Simulation summary

RuAl (Pm-3m), Ta migration by the vacancy mechanism, on Al's site, paired with a vacancy of Al
functional: RPBE on r²SCAN geometries
remark: not checked against measurements; activation energies built on it missed their lab check
migration barrier in all three dimensions: 3.74 eV
peak energy of the highest impurity–vacancy exchange step, measured from the most strongly bound impurity–vacancy pair: 3.74 eV

reaction Ta((CH3)3CN)(CH3NCH2)(N(CH3)2)2* → Ta((CH3)3CN)(N(CH3)2)2* + CH3NCH2* on Si-terminated TaSi2(10-12)
functional: harmonic transition-state theory on RPBE//rev-vdW-DF2
decadic logarithm of the forward rate coefficient in s⁻¹ at 200 °C: 0.5
decadic logarithm of the forward rate coefficient in s⁻¹ at 300 °C: 2.6
decadic logarithm of the forward rate coefficient in s⁻¹ at 400 °C: 4.1
log10 of the backward rate constant in site⁻¹ s⁻¹ at 300 °C and unit coverages: -3.2

amorphous Al2O3, reaction Al-O + H2O → Al-OH + H-O of one molecule with one Al-O bond, at one 1.78 Å bond picked as typical, with the attacked Al bonded to 5 O, and the leaving O to 3 Al at angles of 129° and 136° to the bond
functional: PBE0-D3(BJ) on r²SCAN+rVV10 geometries
remark: a learned potential made the glass; the attacked bond doesn't fully break; a higher saddle may lie on the way
calculated gamma-point energy gap of the simulation cell at the TS geometry: 6.10 eV

4H-SiC (P63mc), interstitial Co, net spin 2 μB at charge +1 and 1 μB at charge 0, in a metastable form at charge +1
functional: HSE06
remark: one charge is never the lowest (negative U)
donor level (+/0) above E_v: 1.54 eV
donor level (+/0) below E_c: 1.61 eV

the transition state of the gas-phase addition RuO4 + SiH4 → RuO2(SiH3O)(OH), singlet path
functional: ωB97X-D3(BJ)
imaginary-mode wavenumber (magnitude): 628 cm-1
q_Hirshfeld (first reactant fragment): -0.04 e

Rh(C2H4)Cp adsorbed on Si-terminated MnP-type RhSi(011) (axes b < a < c)
functional: r²SCAN+rVV10//rev-vdW-DF2
remark: the same calculation in rev-vdW-DF2 missed its lab check
formation energy referenced to solid Rh and gas-phase CH₄ and H₂: 7.12 eV

gas-phase reaction Mo(OEt)4 → MoH(OEt)3 + MeCHO
functional: transition-state theory on ωB97M-V
remark: not checked against measurements
log10 of the high-pressure-limit unimolecular rate constant k∞ in s⁻¹ at 200 °C: -0.8
log10 of the high-pressure-limit unimolecular rate constant k∞ in s⁻¹ at 300 °C: 1.6
log10 of the high-pressure-limit unimolecular rate constant k∞ in s⁻¹ at 400 °C: 3.4

the aqueous cleavage of the Si-C bond of Si(OH)3-CH2CH2SiH3 (a cluster model of SiC or SiCO) by acid hydrolysis with H3O⁺, 3 further explicit waters, etchant at 1 mol/L, dissociative path
functional: PBE0-D3(BJ)/SMD//B3LYP-D4
remark: this method missed its lab check; probably too high, as the hydronium must stay beside the bond
complexation free energy at 25 °C (reactant complex minus separated reactants): 19.2 kJ mol⁻¹
Gibbs energy of the first transition state relative to the separated reactants (Si-C breaks and 2 H transfers, 25 °C): 181.5 kJ/mol
G_rel of the intermediate (bond cleaved without replacement, T = 25 °C, isolated reactants as zero): 98.7 kJ mol⁻¹
Gibbs free energy of the product complex relative to the separated reactants at 25 °C: -55.8 kJ mol⁻¹